Formula	Symmetry	System	Theory	Result
Ta-Mo compound TaMo$_{15}$	Pm$\bar{3}$m	neutral tantalum antisite on the molybdenum site ($\mathrm{Ta_{Mo}}$) (site 1 of 4), 32 atoms per supercell	hybrid DFT (HSE06)	density of states within about 0.4 eV of the Fermi level 0.413 states/eV per atom
Rh-Al compound Rh$_{2}$Al$_{3}$	P$\bar{3}$m1	neutral rhodium interstitial ($\mathrm{Rh_{i}}$), 30 atoms per supercell	DFT-PBEsol	density of states within about 0.4 eV of the Fermi level 0.392 states/eV per atom
Ca3In3Sn2	Cmcm	-	DFT-PBEsol	density of states within about 0.4 eV of the Fermi level 0.511 states/eV per atom; shear modulus (Hill average) 18.06 GPa; Young's modulus (Hill average) 47.36 GPa; Poisson's ratio (Hill average) 0.311; longitudinal speed of sound in a polycrystal 3.536 km/s; transverse speed of sound in a polycrystal 1.851 km/s
Ta$_{3}$Nb$_{2}$TiC$_{6}$ (tantalum niobium titanium carbide)	P$\bar{1}$	boron at the carbon position ($\mathrm{B_{C}}$) (next to 2 Nb, 3 Ta and 1 Ti), 1-in-12 replacement	DFT (r2SCAN)	density of states within about 0.4 eV of the Fermi level 0.324 states/eV per atom